Relaxed structures from a DFT study of the etch step (*N)Si(OH)3 + H2O(g) + H2O(g) → *NH + H2O(g) + Si(OH)4(g) (H2O breaking the last Si-N back bond, with a second H2O as the proton's relay; once the site has reacted with 2 H2O) on amorphous Si3N4 with 4.3 NH2 and 4.3 NH per nm²

They can include metastable forms, forms that only their symmetry keeps from distorting, and reference structures, such as a clean host or a free molecule. Many lattices were held, and may come from another functional. Learned potentials proposed many of the starting structures, and made any amorphous part.

A slab (29 H, 45 N and 30 Si atoms), relaxed in r2SCAN+rVV10 with the first 39 atoms held:
104
Lattice="10.7284 0 0 0.5929 10.8538 0 0 0 25" pbc="T T F"
H 2.188 4.547 6
H 5.754 2.33 6.18
H 10.494 4.261 6.169
H 3.997 7.335 6.398
H 6.981 8.052 6.418
H 3.483 2.948 6.589
H 6.258 10.457 6.727
H 5.228 4.859 6.786
Si 1.007 4.577 6.898
H 1.956 8.568 7.009
H 10.335 1.802 7.179
N 3.734 6.919 7.282
Si 5.192 1.868 7.478
N 3.711 2.662 7.536
N 8.811 6.255 7.483
H 2.967 10.382 7.474
N 5.474 0.144 7.553
H 8.732 0.884 7.606
H 11.187 8.916 7.608
N 0.959 6.191 7.706
Si 7.428 7.49 7.714
N 8.138 0.096 7.828
Si 4.791 5.75 7.882
Si 2.231 7.385 7.867
N 10.335 8.554 8.019
N 1.193 3.546 8.275
Si 10.277 6.88 8.401
N 3.258 10.443 8.433
Si 10.619 2.415 8.501
N 6.178 6.616 8.522
Si 6.697 0.455 8.707
N 6.376 2.136 8.839
Si 2.889 3.427 8.774
Si 9.291 9.658 8.783
Si 8.696 4.95 8.914
N 7.897 8.588 8.904
N 9.094 3.269 8.985
N 3.942 4.813 9.137
N 2.371 7.853 9.543
Si 2.249 0.794 9.628
N 0.524 1.132 9.572
Si 3.488 9.263 9.63
Si 7.492 3.022 9.841
N 9.817 5.955 9.784
N 7.278 4.733 9.9
N 3.021 2.284 10.037
N 4.978 8.619 10.004
Si 6.642 8.91 10.045
Si 6.44 6.198 10.215
N 7.1 10.526 10.344
N 9.643 10.49 10.324
Si 3.924 5.112 10.817
N 3.406 10.552 10.815
Si 10.521 0.234 10.911
H 0.278 3.668 11.029
Si 1.937 7.136 11.075
N 7.069 7.577 11.089
N 2.298 5.447 11.155
N 5.044 6.271 11.256
N 7.719 2.403 11.454
Si 10.051 5.714 11.452
Si 8.416 10.321 11.52
Si 4.696 7.929 11.616
N 0.961 9.648 11.638
Si 3.597 2.431 11.678
N 4.519 3.81 11.674
N 10.328 4.015 11.705
N 11.103 7.041 11.767
H 2.031 5.181 12.1
N 4.712 1.239 12.227
N 3.034 7.978 12.153
N 10.45 1.312 12.282
Si 9.339 2.689 12.286
Si 4.354 10.673 12.276
Si 10.621 8.547 12.448
N 8.949 8.853 12.402
Si 6.399 1.729 12.539
H 5.048 4.018 12.514
Si 7.926 7.484 12.548
H 1.688 3.338 12.576
N 8.772 6.018 12.55
N 5.275 9.257 12.578
N 2.264 2.522 12.78
N 7.36 0.364 12.911
Si 2.133 9.308 12.878
H 8.552 5.279 13.212
Si 1.215 1.274 13.314
N 2.941 10.744 13.361
H 5.752 9.091 13.46
H 7.839 10.641 13.733
N 6.15 2.832 13.826
N 8.969 3.181 13.91
N 0.843 8.756 13.906
N 7.005 7.583 14.024
H 6.865 3.45 14.179
H 6.353 6.824 14.191
H 8.485 2.459 14.435
H 5.329 2.755 14.405
H 9.849 3.327 14.404
H 0.948 8.029 14.601
H 7.586 7.682 14.848
N 0.624 1.605 14.897
H 10.559 1.032 15.163
H 1.33 1.522 15.618

A slab (35 H, 45 N, 5 O and 31 Si atoms), relaxed in r2SCAN+rVV10 with the first 39 atoms held:
116
Lattice="10.7284 0 0 0.5929 10.8538 0 0 0 25" pbc="T T F"
H 2.188 4.547 6
H 5.754 2.33 6.18
H 10.494 4.261 6.169
H 3.997 7.335 6.398
H 6.981 8.052 6.418
H 3.483 2.948 6.589
H 6.258 10.457 6.727
H 5.228 4.859 6.786
Si 1.007 4.577 6.898
H 1.956 8.568 7.009
H 10.335 1.802 7.179
N 3.734 6.919 7.282
Si 5.192 1.868 7.478
N 3.711 2.662 7.536
N 8.811 6.255 7.483
H 2.967 10.382 7.474
N 5.474 0.144 7.553
H 8.732 0.884 7.606
H 11.187 8.916 7.608
N 0.959 6.191 7.706
Si 7.428 7.49 7.714
N 8.138 0.096 7.828
Si 4.791 5.75 7.882
Si 2.231 7.385 7.867
N 10.335 8.554 8.019
N 1.193 3.546 8.275
Si 10.277 6.88 8.401
N 3.258 10.443 8.433
Si 10.619 2.415 8.501
N 6.178 6.616 8.522
Si 6.697 0.455 8.707
N 6.376 2.136 8.839
Si 2.889 3.427 8.774
Si 9.291 9.658 8.783
Si 8.696 4.95 8.914
N 7.897 8.588 8.904
N 9.094 3.269 8.985
N 3.942 4.813 9.137
N 2.371 7.853 9.543
Si 2.245 0.795 9.627
N 0.522 1.125 9.551
Si 3.478 9.262 9.633
N 9.803 5.978 9.785
Si 7.491 3.024 9.853
N 7.284 4.745 9.915
N 4.972 8.629 9.994
Si 6.624 8.922 10.011
N 2.972 2.304 10.085
Si 6.409 6.198 10.217
N 7.098 10.526 10.333
N 9.647 10.51 10.307
Si 3.92 5.08 10.815
N 3.388 10.551 10.812
Si 10.529 0.24 10.892
H 0.317 3.677 11.07
N 2.296 5.428 11.113
Si 1.976 7.119 11.081
N 6.948 7.627 11.144
N 5.009 6.26 11.229
Si 10.056 5.728 11.444
N 7.732 2.401 11.459
Si 8.421 10.29 11.489
N 4.58 3.784 11.646
Si 4.782 7.929 11.634
N 0.962 9.648 11.61
Si 3.599 2.447 11.717
N 10.312 4.037 11.676
N 0.411 7.02 11.777
H 1.846 4.96 11.891
N 4.708 1.219 12.206
N 3.069 7.986 12.163
N 10.494 1.348 12.253
Si 9.353 2.713 12.271
N 8.968 8.803 12.29
Si 4.324 10.677 12.281
Si 10.63 8.534 12.393
Si 6.403 1.693 12.543
H 5.044 4.059 12.506
N 8.794 6.042 12.574
Si 7.899 7.487 12.567
N 5.222 9.262 12.692
N 7.252 0.237 12.871
N 2.329 2.639 12.947
Si 2.124 9.312 12.865
H 6.184 9.554 12.857
H 8.338 5.226 12.978
Si 1.221 1.314 13.304
N 2.903 10.771 13.331
H 2.974 5.881 13.578
H 7.672 0.01 13.772
N 6.204 2.744 13.857
N 8.988 3.217 13.878
N 0.812 8.771 13.886
O 3.367 5.113 14.01
N 6.993 7.405 14.005
H 6.878 3.443 14.122
H 6.228 8.016 14.247
Si 2.589 3.715 14.288
H 9.776 3.678 14.317
H 9.845 6.213 14.326
H 5.382 2.693 14.445
H 8.588 2.544 14.522
H 0.842 7.995 14.545
H 7.446 7.011 14.818
H 10.321 9.871 14.78
N 0.63 1.475 14.935
O 1.171 4.064 15.032
H 10.445 1.051 15.094
H 0.757 3.166 15.216
O 10.274 6.363 15.188
O 9.645 10.459 15.207
O 3.565 2.885 15.329
H 10.883 5.608 15.269
H 1.281 1.051 15.59
H 9.301 9.939 15.94
H 3.737 3.341 16.159

A slab (31 H, 45 N, 3 O and 31 Si atoms), relaxed in r2SCAN+rVV10 with the first 39 atoms held:
110
Lattice="10.7284 0 0 0.5929 10.8538 0 0 0 25" pbc="T T F"
H 2.188 4.547 6
H 5.754 2.33 6.18
H 10.494 4.261 6.169
H 3.997 7.335 6.398
H 6.981 8.052 6.418
H 3.483 2.948 6.589
H 6.258 10.457 6.727
H 5.228 4.859 6.786
Si 1.007 4.577 6.898
H 1.956 8.568 7.009
H 10.335 1.802 7.179
N 3.734 6.919 7.282
Si 5.192 1.868 7.478
N 3.711 2.662 7.536
N 8.811 6.255 7.483
H 2.967 10.382 7.474
N 5.474 0.144 7.553
H 8.732 0.884 7.606
H 11.187 8.916 7.608
N 0.959 6.191 7.706
Si 7.428 7.49 7.714
N 8.138 0.096 7.828
Si 4.791 5.75 7.882
Si 2.231 7.385 7.867
N 10.335 8.554 8.019
N 1.193 3.546 8.275
Si 10.277 6.88 8.401
N 3.258 10.443 8.433
Si 10.619 2.415 8.501
N 6.178 6.616 8.522
Si 6.697 0.455 8.707
N 6.376 2.136 8.839
Si 2.889 3.427 8.774
Si 9.291 9.658 8.783
Si 8.696 4.95 8.914
N 7.897 8.588 8.904
N 9.094 3.269 8.985
N 3.942 4.813 9.137
N 2.371 7.853 9.543
Si 2.242 0.795 9.627
N 0.519 1.122 9.553
Si 3.476 9.262 9.633
Si 7.489 3.026 9.849
N 9.801 5.98 9.785
N 7.28 4.744 9.908
N 4.972 8.634 9.99
Si 6.625 8.924 10.01
N 2.971 2.305 10.086
Si 6.414 6.199 10.218
N 7.101 10.527 10.337
N 9.648 10.5 10.311
Si 3.917 5.084 10.813
N 3.382 10.552 10.812
Si 10.527 0.236 10.899
H 0.314 3.684 11.046
N 2.294 5.435 11.114
Si 1.969 7.125 11.082
N 6.948 7.633 11.144
N 5.011 6.26 11.227
Si 10.05 5.735 11.448
N 7.723 2.403 11.458
Si 8.427 10.284 11.494
Si 4.782 7.93 11.626
N 0.951 9.651 11.639
Si 3.588 2.449 11.723
N 4.571 3.788 11.658
N 10.317 4.041 11.663
N 0.405 7.029 11.773
H 1.835 4.959 11.881
N 4.703 1.223 12.21
N 10.485 1.357 12.247
N 3.073 7.99 12.156
Si 9.352 2.729 12.264
N 8.957 8.811 12.33
Si 4.319 10.678 12.28
Si 10.626 8.529 12.438
Si 6.396 1.711 12.537
H 4.991 4.094 12.527
N 8.777 6.038 12.551
Si 7.895 7.474 12.571
N 5.221 9.264 12.689
H 6.186 9.549 12.831
N 7.276 0.271 12.867
Si 2.126 9.306 12.874
N 2.315 2.634 12.951
H 8.45 5.239 13.088
Si 1.213 1.304 13.295
N 2.906 10.77 13.335
H 2.967 5.863 13.564
H 8.064 10.757 13.786
N 6.219 2.72 13.896
N 8.994 3.275 13.857
N 0.841 8.744 13.9
H 6.777 3.546 14.041
O 3.352 5.101 14.014
N 6.963 7.396 13.996
H 6.181 7.99 14.222
Si 2.556 3.711 14.296
H 9.793 3.709 14.307
H 5.35 2.715 14.419
H 8.477 2.695 14.504
H 0.94 8.016 14.596
H 7.367 6.958 14.81
N 0.582 1.426 14.918
H 10.364 1.07 14.986
O 1.143 4.068 15.03
H 0.735 3.189 15.246
O 3.546 2.879 15.327
H 1.162 0.918 15.578
H 3.71 3.329 16.162
